Simulation summary

Formula  Space group  Theory  Average partial charge on magnesium by Bader partitioning [e]  Average partial charge on platinum by Bader partitioning [e]  Average partial charge on zinc by Bader partitioning [e]
ZnPtMg  Imma  r²SCAN  1.60  -1.69  0.09